crystal  symmetry  case  functional  remark  result  measured
FeSi (iron monosilicide)  Pm3̄m  +3% biaxial (001) strain at constant perpendicular cell length  PBEsol  -  energy difference ΔE with respect to the unstrained lattice 33.34 meV/atom; mean in-plane stress σ_∥ (positive = tensile) 16.07 GPa  -
AlIn₃NP₃  Cm  shear strain of +2.4% between the [100] and [010] directions  PBE0  -  calculated E_g^dir 1.101 eV; energy difference ΔE with respect to the unstrained lattice 1.281 meV/atom; shearing stress 0.808 GPa  -
Ba₃SnO  Pm3̄m  in the unit cell of Sr₃SnO  r2SCAN  without LO-TO splitting  top zone-centre optical mode 251 cm⁻¹  -
BSi₂Bi  I4̄2d  -  HSE06  doubtful: it includes the strain energy of another functional's geometry  E_form 0.3 eV per atom  -
MgZn5Se6  P3m1  -  PBE0  -  calculated band gap 3.2 eV  -
In₅NAs₃Sb  R3m  at p = 2 GPa  SevenNet-0 (machine-learned potential)  -  lowest Γ-point phonon frequency excluding acoustic modes (imaginary reported as negative) 16.85 cm⁻¹  -
CsRb₃AuICl₂  Pm  -  HSE06  doubtful  m_e* 0.71 mₑ  -
ordered Hf₀.₆Zr₀.₄S₁.₂Se₀.₈  P3m1  -  PET-OMat-S+D3(BJ) (machine-learned potential)  -  bulk modulus B 41 GPa  -
Ge₆SiC  R3m  uniaxial strain ε = -1% along [0001]  r2SCAN  -  electronic DOS in a window of about ±0.2 eV centered on the Fermi energy 0.059 states/eV per atom; energy difference ΔE with respect to the unstrained lattice 1.220 meV/atom; σ (uniaxial, tension positive) -1.959 GPa  -
RbInO₂  R3m  -  HSE06  -  cell volume per atom 16 A^3/atom  -
Y3Au2In  P4/mmm  -  PBEsol  -  bulk modulus B 81 GPa  -
Ti₂S  P6₃/mmc  -  r2SCAN  -  ρ 4.405 g/cm³; average distance from each atom to its closest neighbor 2.467 angstrom; unit-cell parameter a 3.204 angstrom; lattice parameter c 10.84 angstrom; average distance from the Ti site to its 3 nearest neighbors 2.467 angstrom  Ti2S (Pnnm): density 4.8 g/cm³
Zn4SSe3  P-43m  at 6 GPa  LDA  -  cell volume per atom 19 A^3/atom  -
CuCoPd₂As₂  P4̄m2  -  PET-OMat-S (machine-learned potential)  -  E_form -0.2 eV per atom  -
TiCuGaAl  Pmmm  -  r2SCAN  -  ρ 6.030 g/cm³; average distance from each atom to its closest neighbor 2.692 angstrom; unit-cell parameter a 3.768 angstrom; unit-cell parameter b 3.848 angstrom; lattice parameter c 3.954 angstrom; average distance from the Ti site to its 12 nearest neighbors 2.727 angstrom  -
K₂CaSn₂S₄  C2/m  +1.2% equibiaxial strain in (100)  optB88-vdW  -  calculated band gap 1.1 eV  -